DFT (r2SCAN) predicts that orthorhombic Au3 Sn5 Sr2 (Ibam, #72) has a plasma frequency of 4.09 eV, a rms Fermi velocity of 6.97 ×10⁵ m/s, a resistivity times mean free path of 22.2 ×10⁻¹⁶ Ω m², a lowest plasma frequency of 3.24 eV, a highest plasma frequency of 4.53 eV and a resistivity times mean free path along best axis of 17.7 ×10⁻¹⁶ Ω m². r2SCAN+U gives orthorhombic La3 O7 Ti2 (Fmmm, #69) a plasma frequency of 2.40 eV, a rms Fermi velocity of 3.91 ×10⁵ m/s, a resistivity times mean free path of 34.3 ×10⁻¹⁶ Ω m², a lowest plasma frequency of 0.54 eV, a highest plasma frequency of 3.22 eV and a resistivity times mean free path along best axis of 20.3 ×10⁻¹⁶ Ω m². r2SCAN+rVV10 gives Ba2RhSn (R3m) a plasma frequency of 2.29 eV, a rms Fermi velocity of 3.11 ×10⁵ m/s, a resistivity times mean free path of 33.9 ×10⁻¹⁶ Ω m², a lowest plasma frequency of 0.94 eV, a highest plasma frequency of 2.73 eV and a resistivity times mean free path along best axis of 25.1 ×10⁻¹⁶ Ω m². DFT (r2SCAN) predicts that rhombohedral B1 Ga1 Pt6 Y2 (R-3m, #166) has a plasma frequency of 2.96 eV, a rms Fermi velocity of 5.65 ×10⁵ m/s, a resistivity times mean free path of 33.6 ×10⁻¹⁶ Ω m², a lowest plasma frequency of 2.77 eV, a highest plasma frequency of 3.31 eV and a resistivity times mean free path along best axis of 28.7 ×10⁻¹⁶ Ω m². DFT (r2SCAN) gives tetragonal B2 Nb1 Ru5 Y2 (P4/mbm, #127) a plasma frequency of 3.67 eV, a rms Fermi velocity of 3.57 ×10⁵ m/s, a resistivity times mean free path of 14.8 ×10⁻¹⁶ Ω m², a lowest plasma frequency of 2.90 eV, a highest plasma frequency of 4.86 eV and a resistivity times mean free path along best axis of 9.42 ×10⁻¹⁶ Ω m². r2SCAN+rVV10 gives monoclinic Te2 V1 (C2/m, #12) a plasma frequency of 2.76 eV, a rms Fermi velocity of 3.99 ×10⁵ m/s, a resistivity times mean free path of 30.5 ×10⁻¹⁶ Ω m², a lowest plasma frequency of 2.03 eV, a highest plasma frequency of 3.31 eV and a resistivity times mean free path along best axis of 21.6 ×10⁻¹⁶ Ω m². DFT (r2SCAN) predicts that tetragonal Hf1 La1 Zn2 (P4/mmm, #123) has a plasma frequency of 3.44 eV, a rms Fermi velocity of 3.76 ×10⁵ m/s, a resistivity times mean free path of 17.7 ×10⁻¹⁶ Ω m², a lowest plasma frequency of 2.43 eV, a highest plasma frequency of 3.85 eV and a resistivity times mean free path along best axis of 14.4 ×10⁻¹⁶ Ω m². DFT (r2SCAN) gives orthorhombic Al4 Ni1 Pd1 Y2 (Amm2, #38) a plasma frequency of 3.78 eV, a rms Fermi velocity of 5.13 ×10⁵ m/s, a resistivity times mean free path of 18.9 ×10⁻¹⁶ Ω m², a lowest plasma frequency of 2.70 eV, a highest plasma frequency of 4.72 eV and a resistivity times mean free path along best axis of 12.3 ×10⁻¹⁶ Ω m². DFT (r2SCAN) gives orthorhombic ordered LaPd3As0.5P0.5 (Pmmn, #59) a plasma frequency of 3.08 eV, a rms Fermi velocity of 4.44 ×10⁵ m/s, a resistivity times mean free path of 24.7 ×10⁻¹⁶ Ω m², a lowest plasma frequency of 2.98 eV, a highest plasma frequency of 3.17 eV and a resistivity times mean free path along best axis of 24.1 ×10⁻¹⁶ Ω m². DFT (r2SCAN) predicts that hexagonal Cu1 Sc1 Zn1 (P-6m2, #187) has a plasma frequency of 4.68 eV, a rms Fermi velocity of 4.90 ×10⁵ m/s, a resistivity times mean free path of 12.0 ×10⁻¹⁶ Ω m², a lowest plasma frequency of 4.25 eV, a highest plasma frequency of 5.43 eV and a resistivity times mean free path along best axis of 8.91 ×10⁻¹⁶ Ω m². DFT (r2SCAN) predicts that rhombohedral Mg1 Sc1 Se2 (R-3m, #166) has a plasma frequency of 3.51 eV, a rms Fermi velocity of 4.30 ×10⁵ m/s, a resistivity times mean free path of 17.8 ×10⁻¹⁶ Ω m², a lowest plasma frequency of 2.68 eV, a highest plasma frequency of 3.86 eV and a resistivity times mean free path along best axis of 14.8 ×10⁻¹⁶ Ω m². DFT (r2SCAN) predicts that tetragonal Mo1 Ti3 Zn2 (P4/mmm, #123) has a plasma frequency of 3.45 eV, a rms Fermi velocity of 2.92 ×10⁵ m/s, a resistivity times mean free path of 13.2 ×10⁻¹⁶ Ω m², a lowest plasma frequency of 2.42 eV, a highest plasma frequency of 3.86 eV and a resistivity times mean free path along best axis of 10.6 ×10⁻¹⁶ Ω m².